First-principles data

formula, symmetry, case, theory, remark, result, expt.
LiPbCu15Zn7Sn8S32, "P1, triclinic", -, r²SCANh, -, energy above the convex hull of competing phases 24 meV per atom, -
NaTi2W4Bi2, I4/mmm, -, DFT-r2SCAN, -, volume 19.6 Å³ per atom, -
ScAg3In2, "P-62m, hexagonal", -, DFT-r2SCAN, -, volume 19.9 Å³ per atom, -
SbSiSe, "Pnna, orthorhombic", -, r²SCAN+rVV10, -, net spin moment 0.00 μB per atom, -
BeGeO3, "P6_3cm, hexagonal", -, DFT-r2SCAN, -, volume 8.7 Å³ per atom, -
La6Ga2Ge, P-62m, (21-31) surface, DFT-r2SCAN, -, surface formation energy 0.89 J m-2, -
NaTl5Sr9O12, "P31m, trigonal", -, r²SCAN+rVV10, -, energy above the convex hull of competing phases 5 meV per atom, -
Zr2TaSi2, "Cmmm, orthorhombic", -, DFT-r2SCAN, -, mean formation energy of a set of vacancies 2.92 eV, -
LuZrN2, "R-3m, rhombohedral", -, DFT-r2SCAN, -, formation energy per atom -2.02 eV atom⁻¹, -
RbInW2O8, "P2/c, monoclinic", -, r²SCAN+rVV10, -, bulk elastic modulus 87 GPa, -
SrLaAlTiO6, "P4bm, tetragonal", -, DFT-r2SCAN, -, volume 11.4 Å³ per atom, -
AgPN2, "I-42d, tetragonal", -, DFT-r2SCAN, -, volume 11.0 Å³ per atom, -
Pr3Pt3Sb4(110) surface, "I-43d, cubic", -, DFT-r2SCAN, "on (110), nearest to Pr and Pt", "adsorption energy ΔE_ads of CH4 dissociated into neighboring fragments, calculated with r2SCAN 1.08 eV", -
Fe2PdCu(210) surface, "P4mm, tetragonal", -, DFT-r2SCAN, -, surface formation energy 2.01 J m-2, -
ordered InAs0.8P0.2, "P2_1, monoclinic", -, DFT-HSE06, -, theoretical E_gap 0.60 eV, -
Y2GaHf3N3, C2/m, (31-1) surface, DFT-r2SCAN, -, surface formation energy 1.53 J m-2, -
BiScSe3, Pnma, -, r²SCAN+rVV10, -, formation energy per atom -1.19 eV atom⁻¹, -
ScTi2Tc4, "R-3m, rhombohedral", -, DFT-r2SCAN, -, formation energy per atom -0.41 eV atom⁻¹, -
Co3Cu5In16, "P4/mmm, tetragonal", -, DFT-r2SCAN, -, net spin moment 0.00 μB per atom, -
CeTi2O6, C2/m, -, DFT-HSE06, -, theoretical E_gap 3.80 eV, band gap = 2.7 eV
Ti3CuSi3, "Cmcm, orthorhombic", -, DFT-r2SCAN, -, density 4.81 g cm⁻³; energy above the convex hull of competing phases 16 meV per atom; cohesive energy per atom 5.25 eV atom⁻¹; density of states at the Fermi energy 0.48 per eV per atom, -
NaLiMgSiTe4, "I-4, tetragonal", -, DFT-HSE06, -, theoretical E_gap 2.27 eV, -
HfTi2N3, P-3m1, -, DFT-r2SCAN, -, net spin moment 0.00 μB per atom, -
Ag2TiTe3, C2/m, (130) surface, r²SCAN+rVV10, perhaps lowered by a distortion, surface formation energy 0.24 J m-2, -
Ca2AlSbO6, "P2_1/c, monoclinic", -, r²SCAN+rVV10, -, density 4.93 g cm⁻³; energy above the convex hull of competing phases -23 meV per atom; cohesive energy per atom 5.68 eV atom⁻¹, -
MnTa3O6, "Immm, orthorhombic", -, DFT-r2SCAN, -, volume 11.7 Å³ per atom, -
LiMgAl4V6O16, "R3m, rhombohedral", neutral v_{O} defect, DFT-r2SCAN, -, change in net spin moment caused by a single vacancy -0.01 μ_B, -
LiMnSb3O10, "P4_2nm, tetragonal", -, r²SCAN+U, -, maximum magnetic moment on an individual atom 2.47 μ_B; magnetic polarization J 0.00 T; energy advantage of parallel spin alignment over the best alternative arrangement -1 meV per magnetic atom, -
PbNbF6, "R-3m, rhombohedral", -, DFT-r2SCAN, with spin-orbit coupling, energy above the convex hull of competing phases 89 meV per atom, -
CaNi5Pt42(0001) surface, "P-6m2, hexagonal", -, RPBE, -, Ead of H using RPBE -0.47 eV; RPBE Ead(OH) 0.15 eV; ΔE(*H) − ΔE(*OH) (GGA-RPBE) -0.62 eV, -
LiCuMgSiS4, "P2_1, monoclinic", -, DFT-r2SCAN, -, self-trapping energy of the hole polaron 0.04 eV; self-trapped hole level depth 0.21 eV, -
NaLaSiO4, "Pnma, orthorhombic", -, DFT-HSE06, -, theoretical minimum direct band gap 5.81 eV, -